Calculations on the Σ11 (113)[1-10] symmetric tilt grain boundary in fluorite NiSi2 (pulled along its normal at 0 K with the lateral lattice held, 42-site bicrystal 3.8 Å across at its narrowest with boundaries 12 Å apart) with r2SCAN meta-GGA (remark: not checked against measurements) yield a relative change in ideal tensile strength versus bulk loaded along the same direction in the primitive cell of -23.2 %.